| compound | system | theory | remark | result |
|---|---|---|---|---|
| gas-phase dissociative ionization e⁻ + IrCp(CO)(PH3) → IrCp(PH3)⁺ + CO + 2 e⁻ | - | ωB97M-V//ωB97X-D3(BJ) | not checked against measurements; far from the other functionals | thermochemical threshold at 0 K 9.04 eV |
| unsupported (011) nanosheet comprising 8 cationic layers of orthorhombic Pca21-HfO2 | P ∥ c, NH2⁻(ads) on the P+ face and H⁺(ads) on the P− face, 1 of each per 37 Å² cell | r2SCAN on r2SCAN+rVV10 geometries | not checked against measurements | surface energy σ (mean of both faces, relative to the crystal and free NH3 at 0 K) 1.4 J/m²; ΔE vs. bulk m-phase (P21/c) and free NH3 at 0 K 462.7 meV per cation; parent-crystal ΔE vs. bulk monoclinic (P21/c) 61.7 meV per cation |